First-principles data

crystal & symmetry & system & method & remark & result & observed \\
\hline
Na$_2$InYIBr$_5$ & P1 & - & r2SCAN meta-GGA & - & ΔE$_f$ -1.77 eV/atom & - \\
Mg$_2$Si$_2$P$_3$Bi & C2 & - & HSE06 hybrid DFT & - & calculated minimum direct band gap 1.429 eV; hole effective mass (harmonic mean over directions) 0.283 mₑ & - \\
LiCaN & P4$_2$/mmc & - & GGA-PBEsol & - & hole effective mass (harmonic mean over directions) 0.590 mₑ; polycrystalline shear modulus in the Voigt-Reuss-Hill approximation 40.05 GPa; Hill Young's modulus E$_H$ 100.8 GPa; C11 151.9 GPa; C12 30.04 GPa & - \\
Mg$_3$Hg$_2$ZnS$_6$ & P3m1 & - & HSE06 hybrid DFT & - & calculated minimum direct band gap 1.635 eV & - \\
Sc$_6$In$_3$PN$_2$ & C2/m & - & HISS & - & electronic density of states near the Fermi level (within about 0.4 eV) 0.306 states/eV per atom; highest zone-center phonon frequency of the computed cell 461.6 cm⁻¹; mixing energy relative to Sc$_2$InN and Sc$_2$InP in the R-3m structure 34.05 meV per atom & - \\
I3K2Rb & P-3m1, #164 & - & r2SCAN meta-GGA & - & cell volume per atom 46.6 Å³/atom & - \\
HfPbO$_4$ & Pmmm & - & DFT-LDA & - & calculated minimum direct band gap 0.244 eV & - \\
AgAlS2 & P63/mmc & - & r2SCAN meta-GGA & - & density 4.202 g/cm3; avg. NN distance r$_{NN}$ 2.372 angstrom; lattice parameter a 3.530 angstrom; c 14.58 angstrom; average nearest-neighbor distance at the 2-coordinate Ag site 2.360 angstrom & AgAlS2 (chalcopyrite, I-42d): density = 3.94 g/cm³ \\
CuSnBi & P6$_3$mc & at 2 GPa & HSE06 hybrid DFT & doubtful: it relaxed to a cell whose proportions differ from the given one's by over 8% & electronic density of states near the Fermi level (within about 0.2 eV) 0.344 states/eV per atom & - \\
ScSnSbTe$_4$ & R3m & uniaxial strain ε = -1% along [0001] & r2SCAN+rVV10 & - & lattice parameter a 4.280 angstrom; c 41.31 angstrom; density 6.049 g/cm3; avg. NN distance r$_{NN}$ 2.976 angstrom; shortest center-to-vertex distance in the Sc coordination polyhedron 2.885 angstrom; maximum first-shell bond length around scandium 3.034 angstrom & - \\
NaCaBi & F-43m & - & MN15 & - & calculated energy gap 2.29 eV & - \\
Sr$_2$CuO$_4$ & I4/mmm & at 4 GPa & r2SCAN+D3(BJ) & - & cell volume per atom 12.4 Å³/atom & - \\
GaB4AsP3Sb & P1 & - & DFT-LDA & doubtful & conduction-band effective mass 0.31 mₑ & - \\
Sc$_3$TiRh$_2$ & P4mm & - & r2SCAN meta-GGA & - & electronic density of states near the Fermi level (within about 0.2 eV) 1.194 states/eV per atom & - \\
Cd$_2$Zn$_2$SeTe$_3$ & R3m & - & PET-OMAD-S (machine-learned potential) & without LO-TO splitting & ω$_{max}$(Γ) 194 cm⁻¹ & - \\
HfZr5Rh4Cu2 & I4mm & +1.5% biaxial strain in the (110) plane & r2SCAN+SOC & - & cell volume per atom 17.6 Å³/atom & - \\
MgTiCuZn & F-43m & - & SCAN & doubtful: it includes the strain energy of another functional's geometry & ΔE$_f$ -0.19 eV/atom & - \\
CaMgAgY & F-43m & - & WC & - & calculated energy gap 0.00 eV & - \\
ZrTi$_2$Pt$_3$Si$_3$ & P3m1 & biaxial ε$_∥$ = +2%, (0001) plane & GGA-PBEsol & without LO-TO splitting & ω$_{max}$(Γ) 334 cm⁻¹ & - \\
LaGaF$_6$ & R-3 & - & GGA-PBEsol & without LO-TO splitting & ω$_{max}$(Γ) 604 cm⁻¹ & - \\
CsLaO$_2$ & R-3m & - & GGA-PBEsol & - & lowest zone-centre optic mode frequency (negative when imaginary) 43.46 cm⁻¹; ⟨ε$_∞$⟩ 4.165; average κ$_L$ at 300 K 3.366 W/(m K); phonon thermal conductivity κ$_{ph}$ in the plane normal to c at 300 K 4.110 W/(m K); κ$_{ph}$ ∥ c at 300 K 1.877 W/(m K); isotopically pure lattice thermal conductivity κ$_{pure}$ at 300 K, averaged over x, y and z 3.366 W/(m K) & - \\
TaNb$_2$Au$_6$Ga$_3$ & Cmmm & - & GGA-PBEsol & - & cell volume per atom 16.8 Å³/atom & - \\
ZrTiNi$_4$Si$_4$ & Cmmm & - & MACE-MPA-0 (machine-learned potential) & - & ΔE$_f$ -0.75 eV/atom & - \\
Sc2RuNi & P4/mmm & at 5 GPa & GGA-PBEsol & - & electronic density of states near the Fermi level (within about 0.2 eV) 0.406 states/eV per atom & - \\